When the (010) surface of Hf4Zr2CN5 (C2/m) (4.8 Å film) is calculated with PBEsol, the surface energy σ is 3.16 J/m².

When a film with its surfaces parallel to the (010) planes of BeZnSe2 (t_film ≈ 8 Å, surface ∥ parent {110}_cubic, outermost Se → Te) is calculated with r2SCAN, the computed energy gap is 1.71 eV.

When YRhGa (Pnma) is calculated with vdW-DF, the average DOS within approximately ±0.4 eV of the Fermi level is 0.598 states/eV per atom.

We ran HSE06 on V2W7(10-10) surface (P-3m1) (3.8 Å thin film) and found that its workfunction is 4.25 eV.